A Zn atom (bonded to 4 O; 3.22 Å from the defect) at an O vacancy holding one H (charge +1; as H on metal; the missing O was bonded to 3 In and 1 Ga; nearest metals In at 2.0 Å, In at 2.2 Å, In at 2.3 Å, Ga at 2.8 Å and Zn at 3.2 Å) in amorphous In-Ga-Zn-O (In:Ga:Zn = 3:1:2) was studied in HSE06 on r2SCAN geometries (remark: such values missed their lab check; a learned potential made the glass), where its electric quadrupole interaction constant C_Q(⁶⁷Zn) equals 13.2 MHz.
*HCN → *CH + *N on Ru(0001) predosed with fluorine to 7.9 atoms nm⁻² (simulation cell of 1.02 nm² in the surface plane) was studied in harmonic transition-state theory on optB88-vdW//rev-vdW-DF2 (remark: the same calculation in rev-vdW-DF2 missed its lab check on clean surfaces' barriers; the layer rearranges into a higher form than its reference, and a lower one may exist; the barrier may be too low, as DFT didn't follow the whole path), where its decadic logarithm of the forward rate coefficient in s⁻¹ at 200 °C equals 3.3, its decadic logarithm of the forward rate coefficient in s⁻¹ at 300 °C equals 4.9, its decadic logarithm of the forward rate coefficient in s⁻¹ at 400 °C equals 6.1 and its log10 kb (s⁻¹ per site, unit coverages) at 300 °C equals -5.3.
Within LDA, a 5-layer stack of BN in Ab Bc Cb Bc Ca stacking (sites lettered from the bottom, anions in capitals) (remark: not checked against measurements) is found to have a Δz between the facing atomic planes of layers 1 and 2 (bottom layer = 1) of 3.229 Å, a Δz between the facing atomic planes of layers 2 and 3 (bottom layer = 1) of 3.254 Å, a Δz between the facing atomic planes of layers 3 and 4 (bottom layer = 1) of 3.248 Å and a Δz between the facing atomic planes of layers 4 and 5 (bottom layer = 1) of 3.224 Å.
The etch step (*Si)SiF3 + HF(g) + H2O(g) → *SiH + H2O(g) + SiF4(g) (HF breaking the last Si-Si back bond, with H2O as the proton's relay) on (111) surface of silicon with every outermost atom terminated by a single hydrogen atom (periodic slab with a lateral area of 1.15 nm²) was studied in HSE06-D3(BJ)//r2SCAN+rVV10 (remark: r2SCAN+rVV10 missed its lab check on barriers; a lower path may exist), where its activation barrier relative to the adsorbed reactants equals 1.65 eV, its ETS (relative to separated reactants) equals 0.90 eV and its ΔE‡_rev (adsorbed products → TS) equals 2.22 eV.